BEEF-vdW gives KZnSO4F [C2/c] (remark: doubtful) a hole mass (harmonic mean over directions) of 3.876 m_e.